Formula	Case	Method	Remark	Adsorption energy for molecular (undissociated) adsorption, negative if favorable [eV]
amorphous SiO2 surface with an OH density of 4.1 nm⁻²	dicarbonyl(methylcyclopentadienyl)(nitrosyl)molybdenum adsorbed on a full inhibitor layer of (dimethylamino)trimethylsilane (bound by SiMe3(NMe2) + H* → SiC3H9* + C2H7N; 2.8 per nm²), less one molecule per cell,, 1.45 nm² supercell	rev-vdW-DF2//r2SCAN+rVV10	not checked against measurements; one patch of a glass that a learned potential made; the slab has a lower form	-0.66